Simulation summary

According to PBE, TiVCo₂Si₂ in Pmn2₁ has a density of states within about 0.4 eV of the Fermi level of 0.807 states/eV per atom.
At the PBEsol level, the Ag_Zn defect in NaZnSb in P4/nmm (1 in 8) shows a density of states within about 0.4 eV of the Fermi level of 0.161 states/eV per atom.
According to PBE, HfZrCN in P4/mmm has a density of states within about 0.4 eV of the Fermi level of 0.229 states/eV per atom.
According to GFN1-xTB (tight binding), a 2D slab of Nb₃S₃TeSe₂ (remark: doubtful: the average over energy may be far from the value at the Fermi level itself, and can even change the other way) has a density of states within about 0.4 eV of the Fermi level of 1.075 states/eV per atom.
At the PBEsol level, Pb₄Si₄C₅Ge₃ in Pm shows a density of states within about 0.4 eV of the Fermi level of 0.212 states/eV per atom.
At the PBEsol level, the neutral V_Ti defect in fcc Ti (27-atom cell) shows a density of states within about 0.4 eV of the Fermi level of 1.578 states/eV per atom.
According to PBEsol, BaSi₂ in P6/mmm has a density of states within about 0.4 eV of the Fermi level of 0.526 states/eV per atom.
According to PBE, Ti substituting for Nb in NbW2CrP2 in P4mm (1 in 4) has a density of states within about 0.4 eV of the Fermi level of 0.533 states/eV per atom.
According to WC, Au₃Ag₂Cu₇ in P4̄m2 (remark: doubtful) has a density of states within about 0.4 eV of the Fermi level of 0.248 states/eV per atom.
At the revTPSS level, Li₃FeN₂ in C2/c shows a density of states within about 0.4 eV of the Fermi level of 0.313 states/eV per atom, a spin polarisation near the Fermi level of -52.08 % and a largest spin moment on one atom of 0.829 μB.
According to PBE+D3(BJ), TiTe₂ in C2/m has a density of states within about 0.4 eV of the Fermi level of 0.491 states/eV per atom, a Drude plasma energy (mean over directions) of 3.467 eV and a resistivity times mean free path, ρλ (mean over directions) of 20.86 10⁻¹⁶ Ω m².
At the PBEsol level, the neutral V_C defect (site 5 of 6) in MoSi₂C₃ in P3m1 (48-atom cell) shows a density of states within about 0.4 eV of the Fermi level of 0.261 states/eV per atom.
At the PBE level, In₂GaSb₃ in P3m1 (remark: doubtful) shows a density of states within about 0.4 eV of the Fermi level of 0.050 states/eV per atom.
According to r2SCAN, the neutral Ti_V defect (6-fold site) in TiV₃O₈ in Cm (36-atom cell) has a density of states within about 0.4 eV of the Fermi level of 0.233 states/eV per atom, a spin polarisation near the Fermi level of 99.51 %, a net spin moment of the cell of 8 μB and a largest spin moment on one atom of 1.036 μB.
According to PBE+D3(BJ), the neutral V_Se defect (site 2 of 3) in Pt₂SSe₃ in P3̄m1 (36-atom cell) has a density of states within about 0.4 eV of the Fermi level of 0.256 states/eV per atom.
According to PBEsol, In2AlPSb2 in P3m1 has a density of states within about 0.4 eV of the Fermi level of 0.086 states/eV per atom.